{"formula": "Ta segregated at the Σ5 (210)[001] symmetric tilt grain boundary in fcc Rh", "case": "solute at the Rh site with the most free volume, 1 atom per 0.81 nm²", "xc": "r2SCAN", "remark": "this method missed its lab check", "impurity segregation energy with respect to the substitutional position in bulk Rh (negative = attractive) [eV]": 0.15}